Computed values

1. tetragonal KAgTa2O6 [P4/mmm], (1+1) SL: r2SCAN (remark: doubtful: it includes the strain energy of another functional's geometry) formation energy from the elements -2.6 eV per atom
2. ScSbTe3, 2D form, bilayer, one layer rotated by 180°, Te directly above Te: PBE+D3(BJ) (remark: doubtful) ionization potential (IP) 3.5 eV
3. tetragonal Sn4TeSSe2 [P4/mmm], (3+3) SL: SevenNet-l3i5 (machine-learned potential) formation energy from the elements -0.4 eV per atom
4. GaSe, 2D form, bilayer, 180° twist, Se on top of Ga: PBE+D3(BJ) calculated direct band gap 1.574 eV
5. hexagonal Ti2PBr [P-6m2]: LDA density of electronic states g(E) within roughly 0.4 eV on either side of the Fermi level 0.565 states/eV per atom
6. RuOs [P-6m2], 1 + 1 superlattice: PBEsol ρλ figure of merit for c-axis transport 4.117 10⁻¹⁶ Ω m²
7. trigonal Cd2ZnSe3 [P3m1]: Stillinger-Weber (force field) V/N 26 Å^3/atom
8. orthorhombic MnCoPtNi [Pmmm]: PBE calculated band-gap energy 0.0 eV
9. orthorhombic CsRbCu2S4 [Amm2], (1+1) SL: PBEsol formation energy from the elements -0.6 eV per atom
10. tetragonal ZnGeAsP [P-4], (2+2) SL: PBE harmonic mean of the directional hole effective masses 0.104 mₑ
11. SrPbPI, 2D form, bilayer, 180° twist, Pb on top of P: rev-vdW-DF2 lattice constant a 4.293 Å, mean nearest-neighbor separation 2.997 Å, thickness t measured between outermost atomic centres 13.78 Å, centre-to-centre interlayer spacing 8.508 Å
12. HfSTe, sheet, two layers, turned 180°, S over Te: PBE+D3(BJ) density of electronic states g(E) within roughly 0.2 eV on either side of the Fermi level 0.216 states/eV per atom, bilayer binding energy 0.280 J/m2